DFT results

| Formula | Symmetry | Theory | Result |
|---|---|---|---|
| CaAu4As2 | R-3m | DFT-r2SCAN | nearest-neighbour bond length d(Au–As) 2.62 angstrom; nearest-neighbour bond length d(Ca–As) 3.14 angstrom |
| CsScNpSe5 | Cmcm | r2SCAN+rVV10 | shortest Se–Se distance 2.36 angstrom; nearest-neighbour bond length d(Sc–Se) 2.69 angstrom; nearest-neighbour bond length d(Np–Se) 2.89 angstrom; nearest-neighbour bond length d(Cs–Se) 3.59 angstrom |
| MoPt2 | Cmcm | DFT-r2SCAN | shortest Pt–Pt distance 2.71 angstrom; nearest-neighbour bond length d(Mo–Pt) 2.74 angstrom |
| Li2Fe3SbO8 | P6_3mc | r2SCAN+U | nearest-neighbour bond length d(Li–O) 1.80 angstrom; nearest-neighbour bond length d(Fe–O) 1.95 angstrom; nearest-neighbour bond length d(Sb–O) 1.99 angstrom |
| Ga2TeSeS | Cc | r2SCAN+rVV10 | nearest-neighbour bond length d(Ga–S) 2.33 angstrom; nearest-neighbour bond length d(Ga–Se) 2.34 angstrom; nearest-neighbour bond length d(Ga–Te) 2.60 angstrom |
| K2Cd3O4 | C2/c | DFT-r2SCAN | nearest-neighbour bond length d(Cd–O) 2.15 angstrom; nearest-neighbour bond length d(K–O) 2.63 angstrom |
| BaMgCu2Si2 | P-3m1 | DFT-r2SCAN | nearest-neighbour bond length d(Cu–Si) 2.44 angstrom; nearest-neighbour bond length d(Mg–Cu) 2.69 angstrom; nearest-neighbour bond length d(Ba–Si) 3.39 angstrom |
| ZrTi7Co5 | Imm2 | DFT-r2SCAN | nearest-neighbour bond length d(Ti–Co) 2.46 angstrom; shortest Co–Co distance 2.50 angstrom; nearest-neighbour bond length d(Zr–Ti) 2.85 angstrom |
| KTl2AgCl4 | Imma | r2SCAN+rVV10 | nearest-neighbour bond length d(Ag–Cl) 2.78 angstrom; nearest-neighbour bond length d(K–Cl) 3.01 angstrom; nearest-neighbour bond length d(Tl–Cl) 3.09 angstrom |
| C30H26N12S2 | P-1 | r2SCAN+rVV10 | nearest-neighbour bond length d(H–N) 1.01 angstrom; nearest-neighbour bond length d(C–H) 1.08 angstrom; nearest-neighbour bond length d(C–N) 1.15 angstrom; shortest C–C distance 1.38 angstrom; nearest-neighbour bond length d(C–S) 1.69 angstrom |
| MgPd6In | P-6m2 | DFT-r2SCAN | nearest-neighbour bond length d(Mg–Pd) 2.79 angstrom; shortest Pd–Pd distance 2.79 angstrom; nearest-neighbour bond length d(Pd–In) 2.80 angstrom |
| YScCF2 | P3m1 | DFT-r2SCAN | nearest-neighbour bond length d(Sc–F) 2.26 angstrom; nearest-neighbour bond length d(Y–F) 2.33 angstrom; nearest-neighbour bond length d(Sc–C) 2.38 angstrom |
| Tl2Cr2GeS6 | C2/m | DFT-r2SCAN | nearest-neighbour bond length d(Ge–S) 2.41 angstrom; nearest-neighbour bond length d(Cr–S) 2.42 angstrom; nearest-neighbour bond length d(Tl–S) 3.20 angstrom |
| CaInGa3 | Pmn2_1 | DFT-r2SCAN | nearest-neighbour bond length d(In–Ga) 2.64 angstrom; shortest Ga–Ga distance 2.68 angstrom; nearest-neighbour bond length d(Ca–Ga) 2.97 angstrom |
| ordered Mg0.5Zn0.5Au | P6_3/mmc | DFT-r2SCAN | nearest-neighbour bond length d(Au–Zn) 2.64 angstrom; nearest-neighbour bond length d(Mg–Au) 2.88 angstrom |
| La6Pt2C | P2_1/c | DFT-r2SCAN | nearest-neighbour bond length d(La–C) 2.57 angstrom; nearest-neighbour bond length d(La–Pt) 2.92 angstrom |
| Rh2IrPt9 | P4/mmm | DFT-r2SCAN | nearest-neighbour bond length d(Ir–Pt) 2.76 angstrom; shortest Pt–Pt distance 2.76 angstrom; nearest-neighbour bond length d(Rh–Pt) 2.76 angstrom |
| Ag2MgMnCl6 | R3 | r2SCAN+U | nearest-neighbour bond length d(Mg–Cl) 2.50 angstrom; nearest-neighbour bond length d(Mn–Cl) 2.53 angstrom; nearest-neighbour bond length d(Ag–Cl) 2.60 angstrom |
| LaYMn2Si4 | Pm | DFT-r2SCAN | nearest-neighbour bond length d(Mn–Si) 2.34 angstrom; shortest Si–Si distance 2.42 angstrom; nearest-neighbour bond length d(Y–Si) 2.96 angstrom; nearest-neighbour bond length d(La–Si) 3.06 angstrom |
| DyPt4In | F-43m | DFT-r2SCAN | shortest Pt–Pt distance 2.67 angstrom; nearest-neighbour bond length d(Dy–Pt) 3.14 angstrom; nearest-neighbour bond length d(Pt–In) 3.14 angstrom |
| SrSc4Pt5 | P4/mmm | DFT-r2SCAN | nearest-neighbour bond length d(Sc–Pt) 2.74 angstrom; nearest-neighbour bond length d(Sr–Pt) 3.28 angstrom |
| Tl3Sc(PO4)2 | P-3m1 | DFT-r2SCAN | nearest-neighbour bond length d(P–O) 1.53 angstrom; nearest-neighbour bond length d(Sc–O) 2.09 angstrom; nearest-neighbour bond length d(Tl–O) 2.67 angstrom |
| MgTiNiPt | F-43m | DFT-r2SCAN | nearest-neighbour bond length d(Mg–Ni) 2.66 angstrom; nearest-neighbour bond length d(Mg–Pt) 2.66 angstrom; nearest-neighbour bond length d(Ti–Ni) 2.66 angstrom |
| La2InGaSe5 | Cmc2_1 | r2SCAN+rVV10 | nearest-neighbour bond length d(Ga–Se) 2.38 angstrom; nearest-neighbour bond length d(La–Se) 2.91 angstrom; nearest-neighbour bond length d(In–Se) 3.05 angstrom |
| SrPtSb2 | P21/m | r2SCAN+rVV10 | nearest-neighbour bond length d(Pt–Sb) 2.63 angstrom; nearest-neighbour bond length d(Sr–Sb) 3.43 angstrom |
| LiCaOCl | P6_3mc | DFT-r2SCAN | nearest-neighbour bond length d(Li–O) 1.79 angstrom; nearest-neighbour bond length d(Ca–O) 2.23 angstrom; nearest-neighbour bond length d(Li–Cl) 2.43 angstrom |
| Sc6CoIn2 | P-62m | DFT-r2SCAN | nearest-neighbour bond length d(Sc–Co) 2.62 angstrom; nearest-neighbour bond length d(Sc–In) 3.06 angstrom |
| Mn2IrBr8 | C2/m | r2SCAN+U+rVV10 | nearest-neighbour bond length d(Ir–Br) 2.47 angstrom; nearest-neighbour bond length d(Mn–Br) 2.58 angstrom |
| AcScPd2Ga2 | P-3m1 | DFT-r2SCAN | nearest-neighbour bond length d(Pd–Ga) 2.59 angstrom; nearest-neighbour bond length d(Sc–Ga) 2.92 angstrom; nearest-neighbour bond length d(Ac–Pd) 3.42 angstrom |
| K2CeAcSe4 | P2/m | r2SCAN+rVV10 | nearest-neighbour bond length d(Ce–Se) 3.01 angstrom; nearest-neighbour bond length d(Ac–Se) 3.10 angstrom; nearest-neighbour bond length d(K–Se) 3.30 angstrom |
| CaRuSi3 | I4mm | DFT-r2SCAN | nearest-neighbour bond length d(Ru–Si) 2.35 angstrom; nearest-neighbour bond length d(Ca–Si) 3.03 angstrom |
| FeNi5Pd2 | I4/mmm | DFT-r2SCAN | nearest-neighbour bond length d(Fe–Ni) 2.46 angstrom; shortest Ni–Ni distance 2.46 angstrom; shortest Pd–Pd distance 2.60 angstrom |